Calculated properties

According to DFT (r2SCAN), a (100) slab of As2Hg in No. 96 has an E_surf of 0.4 J m⁻².
According to DFT (r2SCAN), Pb4HfSn2TeO13 in P21 has an average volume per atom of 14 Å³ per atom.
At the vdW-DF-cx level, TaTe5 in No. 63 shows an average volume per atom of 30 Å³ per atom.
At the r²SCAN+rVV10 level, Ta3Ti2 in No. 166 shows a largest local moment of 0.61 μ_B, a spontaneous magnetization of 0.00 T, an absolute spin polarisation at the Fermi level of 0.00 % and an energetic preference for ferromagnetism over the lowest-lying alternative ordering of -4 meV per magnetic atom.
At the G₀W₀@r²SCAN level, Se6Si2SnZr in No. 149 (start: r²SCAN, carriers: holes) shows a m_h* (G0W0, lightest direction) of 0.68 m₀, a one-shot GW effective mass of holes in the heaviest direction of 1.13 m₀, an assured hole DOS mass m_dh from single-shot GW of 3.08 m₀, a hole complexity factor (G0W0) of 9.7 and an assured N_v*K* for holes from single-shot GW of 8.9.
At the DFT (r2SCAN) level, FNbO in No. 186 shows an optical dielectric constant calculated with r2SCAN of 9.09.
At the DFT (r2SCAN) level, O6Rh2V in No. 136 (remark: the magnetic order is undecided) shows a largest local moment of 0.23 μ_B, a spontaneous magnetization of 0.11 T and an absolute spin polarisation at the Fermi level of 9 %.
According to DFT (r2SCAN), HfO4Sn in No. 15 has a crystallographic density D_x of 8.83 g/cm3, a formation energy ΔE_cp relative to the most competing phases of 75 meV per atom and an E_coh of 6.26 eV per atom.
At the DFT (r2SCAN) level, GaO9V3 in No. 15 shows a shear modulus of elasticity of 30 GPa and a Young's modulus of 74 GPa.
At the Eliashberg theory (on r²SCAN's linear response, with PBEsol's spin-orbit correction) level, SrTh3Si8 in P6/mmm (spin-orbit: if heavy) shows a ξ_clean (r²SCAN, incl. spin-orbit coupling correction, if any) of 174 nm, a r2SCAN Fermi-surface spread of the superconducting gap Δ_k, including any spin-orbit correction of 32 % and a λ⟨ω²⟩ (r2SCAN, with any SOC correction) of 418 meV².
At the hybrid DFT (HSE06) level, Al2AuCsTe4 in No. 15 shows a computed bandgap energy of 2.3 eV.
At the DFT (r2SCAN) level, a (011) slab of HfN6Re2W in No. 63 shows an E_surf of 2.6 J m⁻².